DFT results

formula	system	theory	remark	E(host + dissolved gas) − E(host) − E(free gas) [eV]
Y2O3 (amorphous)	one Ar atom, energetically preferred site in one glass model, centered 1.41 Å from the nearest atom of the unperturbed network, closest approach Ar–Y at 2.78 Å	PBE0-D3(BJ) on r2SCAN+rVV10 geometries	not checked against measurements; a learned potential made the glass; bonds of the glass change	1.17